Simulation summary

formula & case & functional & remark & result \\
\hline
gaseous MnCp(OH) & name: (cyclopentadienyl)(hydroxo)manganese & ωB97M-V//ωB97X-D3(BJ) & spin-contaminated & proportion of C 2p character in the vertically ionised molecular orbital 71 %; proportion of Mn 3d character in the vertically ionised molecular orbital 18 %; proportion of O 2p character in the vertically ionised molecular orbital 9 %; root-mean-square radius of the orbital emptied on vertical ionisation 2.0 Å \\
gaseous GaMe2(O2CH) & name: (formato)dimethylgallium & ωB97M-V//ωB97X-D3(BJ) & - & proportion of C 2p character in the vertically ionised molecular orbital 77 %; proportion of Ga 4p character in the vertically ionised molecular orbital 10 %; proportion of H 1s character in the vertically ionised molecular orbital 6 %; root-mean-square radius of the orbital emptied on vertical ionisation 1.9 Å \\
gaseous CHClBr & name: bromochloromethyl radical & ωB97M-V//ωB97X-D3(BJ) & - & proportion of C 2p character in the vertically ionised molecular orbital 57 %; proportion of Br 4p character in the vertically ionised molecular orbital 20 %; proportion of Cl 3p character in the vertically ionised molecular orbital 18 %; fraction of the orbital vacated by vertical ionization not spanned by the occupied free-atom shells 4 %; root-mean-square radius of the orbital emptied on vertical ionisation 1.6 Å \\
gaseous GaMe2(CH2tBu) & name: dimethyl(neopentyl)gallium & ωB97M-V//ωB97X-D3(BJ) & - & proportion of C 2p character in the vertically ionised molecular orbital 76 %; proportion of Ga 4p character in the vertically ionised molecular orbital 10 %; proportion of H 1s character in the vertically ionised molecular orbital 7 %; proportion of C 2s character in the vertically ionised molecular orbital 4 %; root-mean-square radius of the orbital emptied on vertical ionisation 2.1 Å \\